formula & space group & theory & density of states within about 0.2 eV of the Fermi level [states/eV per atom] \\
\hline
LaPtAuCd2 & P4/nmm & DFT-PBEsol & 0.401 \\